Computed values

We ran vdW-DF on silver(I) fluoride (#139) and found that its DOS within ~0.2 eV of EF is 0.260 states/eV per atom and its average Fermi velocity is 2.135 10⁵ m/s.
We ran rSCAN on WHfCN (#156) and found that its DOS within ~0.2 eV of EF is 0.367 states/eV per atom and its average Fermi velocity is 3.630 10⁵ m/s.
When ordered SnS0.5SeTe0.5 (#156) (under 6 GPa pressure) is calculated with DFT (LDA), the DOS within ~0.2 eV of EF is 0.515 states/eV per atom.
We ran DFT-PBEsol on SnGaMn6 (#187) (under uniaxial strain of +0.8% in the [0001] direction) and found that its DOS within ~0.2 eV of EF is 1.392 states/eV per atom, its spin polarization near the Fermi level is 45.21 %, its maximum atom-resolved spin moment is 1.488 μB, its elastic strain energy is 0.570 meV per atom and its applied uniaxial stress (σ > 0 for tension) is 2.209 GPa.
When NiFeB2 (#119) (biaxial ε∥ = -2.4%, (001) plane) is calculated with DFT-PBE, the DOS within ~0.2 eV of EF is 0.571 states/eV per atom, the spin polarization near the Fermi level is -21.21 %, the maximum atom-resolved spin moment is 1.191 μB, the elastic strain energy is 13.39 meV per atom and the mean in-plane normal stress in the tension-positive convention is -11.33 GPa.
When a sheet of V2CO2 is calculated with RPBE, the DOS within ~0.2 eV of EF is 0.672 states/eV per atom, the spin polarization near the Fermi level is 56.32 % and the maximum atom-resolved spin moment is 0.831 μB.
When SbTaP2I2 (#187) is calculated with DFT-PBEsol, the DOS within ~0.2 eV of EF is 0.451 states/eV per atom.
We ran DFT-PBE on Co3Fe3Mn2 (#25) (under uniaxial strain of +1.2% in the [100] direction) (remark: doubtful) and found that its DOS within ~0.2 eV of EF is 1.200 states/eV per atom, its spin polarization near the Fermi level is 20.54 % and its maximum atom-resolved spin moment is 1.649 μB.